DFT results

- Cl6 Fe1 Mn2 (space group C2/m, #12): r²SCAN+U (remark: the magnetic order is undecided) magnetization M 1.56 μB/atom
- Cs1 Mn2 O1 P1 (space group Cmcm, #63): r²SCAN+rVV10 magnetization M 0.00 μB/atom
- S4 Sc2 Zn1 (space group Fd-3m, #227): DFT (r2SCAN) magnetization M 0.00 μB/atom
- KOH·2H2O (space group Imma, #74): r²SCAN+rVV10 magnetization M 0.00 μB/atom
- Ag1 F1 Pb1 Se1 (space group P4/nmm, #129): r²SCAN+rVV10 magnetization M 0.00 μB/atom
- Al1 Be1 Sc1 (space group Cmcm, #63): DFT (PBE) magnetization M 0.00 μB/atom
- Hf1 O3 V1 (space group R3c, #161): r²SCAN+U magnetization M 0.00 μB/atom
- Cs2KAs (space group P21/m): r²SCAN+rVV10 magnetization M 0.00 μB/atom
- InAlTe3 (space group Cc): r²SCAN+rVV10 magnetization M 0.00 μB/atom
- LaScIr4 (space group F-43m): DFT (r2SCAN) magnetization M 0.00 μB/atom
- ScCo4Pd (space group F-43m): DFT (r2SCAN) magnetization M 1.12 μB/atom
- SrGe2O5 (space group Cmce): hybrid DFT (HSE06) magnetization M 0.00 μB/atom
- Br4 Cl1 Cs3 Mg1 (space group I4/mcm, #140): DFT (r2SCAN) magnetization M 0.00 μB/atom
- NbPtIn (space group F-43m): DFT (r2SCAN) magnetization M 0.00 μB/atom
- La2 O9 U2 (space group P-3m1, #164): DFT (PBEsol) magnetization M 0.00 μB/atom
- LuIr3B2 (space group P6/mmm): DFT (r2SCAN) magnetization M 0.00 μB/atom